Compound & Space group & Case & Functional & Softest optical mode frequency at q = 0 (negative if unstable) [cm⁻¹] \\
\hline
Sc$_{4}$PdNi$_{2}$Cu & R$\bar{3}$m, rhombohedral & +0.5% biaxial strain in the (10-10) plane & PBEsol & 73.88 \\
Pb$_{2}$Hg$_{3}$Te$_{5}$ & I$\bar{4}$m2, tetragonal & on the lattice of Cd2Hg3Te5 & r2SCAN & -39.07 \\